Computed values

r²SCAN run on Zn5Pt5Sr2 [#47] finished: interband ε2 (0.5 eV) = 79, interband ε2 (0.75 eV) = 49, interband ε2 (1 eV) = 36, interband ε2 (1.25 eV) = 23, interband ε2 (1.5 eV) = 18, interband ε2 (2 eV) = 13
r²SCAN run on Cu2PtMn [#123] finished: interband ε2 (0.5 eV) = 41, interband ε2 (0.75 eV) = 34, interband ε2 (1 eV) = 18, interband ε2 (1.25 eV) = 24, interband ε2 (1.5 eV) = 35, interband ε2 (2 eV) = 32